Computed values

formula	space group	case	method	remark	Fermi contact hyperfine parameter a of ¹¹⁵In [MHz]	anisotropic ¹¹⁵In hyperfine interaction constant b (A∥ = a + 2b) [MHz]
bixbyite In2O3	Ia-3	Mo on In's site, charge +2, spin 1/2, on the In site with 6 O at a mean 2.19 Å, about C2 symmetry, nucleus: In with 6 O at 2.10 to 2.30 Å, 3.87 Å from the atom with the most spin, mean of 2 alike	r2SCAN on HSE06 geometries	the isotropic part lacks core polarization	30.1	0.89
zinc-blende InP	F-43m	Cd on In's site next to Cd on In's site, charge -1, spin 1/2, about C2v symmetry, nucleus: In with 4 P at 2.52 to 2.57 Å, 2.52 Å from the atom with the most spin, mean of 2 alike	PBEsol on HSE06 geometries	probably depends on the cell's size; the isotropic part lacks core polarization	-40.8	-1.11